Calculated properties

Ni2Si in P-62m
functional: HSE
remark: doubtful: it relaxed to a cell whose proportions differ from the given one's by over 8%
DOS near EF (about ±0.4 eV): 0.189 states/eV per atom

PtCu6 in R-3
functional: HSE
cell volume per atom: 13 Å³/atom

Fe7Al4Ge6 in Im-3m, Mn substituting for Fe (6-fold site), 1 in 14
functional: r²SCAN+rVV10
remark: doubtful
DOS near EF (about ±0.4 eV): 0.467 states/eV per atom
degree of spin polarisation around EF: -36.82 %
net spin magnetisation per cell: 19.03 μB
highest spin moment of any atom: 2.403 μB

CrTiSiN in R3m, (11-20) surface plane, 5.8 Å thick film
functional: HSE
net magnetization: 0.8 μB per atom

Mg3MnN3 in P3, neutral Mn vacancy (V_Mn), 42-atom supercell
functional: GGA-PBEsol
remark: doubtful
net spin magnetisation per cell: 3 μB
highest spin moment of any atom: 1.543 μB

MgCdZn6Se8 in P-4m2
functional: TASK
computed widest gap in the density of states around EF: 2.849 eV
computed ε(lowest unoccupied) − ε(highest occupied): 2.849 eV

Ca2Pt6Si3 in P31m, neutral Pt vacancy (V_Pt) (10-fold site), supercell size: 33 atoms, reference: pure elements
functional: MACE-MPA-0 (machine-learned potential)
energy of formation: 1.5 eV

ScGa2N3 in Cmc2_1, (110) surface plane, 9.7 Å thick film
functional: HSE
EA: 2.1 eV